compound; space group; case; theory; remark; average phonon-defect scattering rate at 0.5 THz due to the mass difference only [ns⁻¹]; average phonon-defect scattering rate at 1 THz due to the mass difference only [ns⁻¹]; average phonon-defect scattering rate at 1.5 THz due to the mass difference only [ns⁻¹]; average phonon-defect scattering rate at 2 THz due to the mass difference only [ns⁻¹]; average phonon-defect scattering rate at 3 THz due to the mass difference only [ns⁻¹]; average phonon-defect scattering rate at 4 THz due to the mass difference only [ns⁻¹]
ZnInGaO₄; R3m; Zn-site Nb (Nb(Zn)), ordered model, charge +3, no free-carrier scattering, 1e20 defects/cm³; r2SCAN + T-matrix and Boltzmann transport; "this method missed its lab check on dopants that give free carriers; the real, disordered material conducts heat much less well"; 0.00093; 0.017; 0.11; 0.54; 8.2; 17